First-principles data

## ZnBeTe2 (Cm)
r2SCAN+rVV10 results
CBM effective mass: 0.44 m0

## Tc2O3F2 (P-1)
r2SCAN meta-GGA results
CBM effective mass: 1.50 m0

## Eu2(CN2)F2 (P-3m1)
r2SCAN meta-GGA results
CBM effective mass: 0.94 m0

## orthorhombic perovskite SrPuO3
r2SCAN meta-GGA results
CBM effective mass: 5.60 m0

## C26H36B10O8 (P-1)
r2SCAN+rVV10 results
CBM effective mass: 6.30 m0

## PbCdIn2Cl6 (P4mm)
r2SCAN+rVV10 results
CBM effective mass: 0.52 m0

## K2MnSnCl6 (P-1)
r2SCAN+U+rVV10 results
CBM effective mass: 1.10 m0

## SiO2 (C2/m)
r2SCAN meta-GGA results
CBM effective mass: 0.65 m0
experimental value: SiO2 (amorphous): electron mass = 0.5 m_e (film, tunnelling effective mass, thermally grown thin oxide, Fowler-Nordheim tunnelling)

## Sr3Cu2O4Cl2 (I4/mmm)
r2SCAN meta-GGA results
CBM effective mass: 0.96 m0

## NbON (P1)
r2SCAN meta-GGA results
CBM effective mass: 1.90 m0

## RbSrVBr6 (P-31c)
r2SCAN+U+rVV10 results
CBM effective mass: 9.30 m0

## Bi17W3O33 (P1)
r2SCAN+U results
CBM effective mass: 2.10 m0

## LiTlPaTe3 (P21/m)
r2SCAN+rVV10 results
CBM effective mass: 7.40 m0

## Gd3ScO6 (Cmc21)
r2SCAN meta-GGA results
CBM effective mass: 4.30 m0

## C15H19NO5 (P-1)
r2SCAN+rVV10 results
CBM effective mass: 14.00 m0

## AgMgAlCl6 (P-31c)
r2SCAN meta-GGA results
CBM effective mass: 0.39 m0

## RbCa2Nb3O10 (P4/mmm)
r2SCAN meta-GGA results
CBM effective mass: 0.46 m0

## NaLa2USe6 (R3)
r2SCAN+rVV10 results
CBM effective mass: 12.00 m0

## Na5RhO4 (C2/m)
r2SCAN meta-GGA results
CBM effective mass: 24.00 m0

## RbRa2Ni2F9 (R3m)
r2SCAN+U results
CBM effective mass: 11.00 m0

## BiMgO2F (P21/m)
r2SCAN meta-GGA results
CBM effective mass: 1.10 m0

## C2H9Cl2N5 (P21/c)
r2SCAN+rVV10 results
CBM effective mass: 3.00 m0

## K3Cr(AsO4)2 (P-3m1)
r2SCAN+U results
CBM effective mass: 2.40 m0

## Ca2MnTaO6 (P21/c)
r2SCAN+U results
CBM effective mass: 0.69 m0